KTl2UCl6 in C2/m; r2SCAN+U shifted to the HSE06 gap; refractive index n for 589 nm light polarised nearly normal to the b–c plane: 1.84; refractive index along the b axis at 589 nm: 1.85; principal refractive index at 589 nm (axis inclined 4° to c): 1.86
CsDy2Ag3Te5 in Cmcm; r2SCAN+rVV10; occupied Te 5s band center relative to the valence band maximum: -11.19 eV; occupation n_5p per Te atom: 4.8; occupied Te 5p band center relative to the valence band maximum: -2.58 eV
CuAsBr in R-3m; r2SCAN+rVV10; bulk resistivity times mean free path along the axis where the product is largest: 757 ×10⁻¹⁶ Ω m²
Ruddlesden-Popper Sr3Fe2O7; r2SCAN; average spin moment per Fe atom including induced moments: 3.95 μB